Task: estimate the harmonic transition-state theory on RPBE//rev-vdW-DF2 result for the transfer of one oxygen atom from HCOOH* to the surface, leaving CHOH*, on Ru(0001) initially covered with 1.9 EtCp groups/nm² (supercell area of 1.59 nm²) (remark: any barrier to entering the layer is left out).
Answer: log10 of the reaction probability per collision from the gas (300 °C, if the layer doesn't block it) -16.2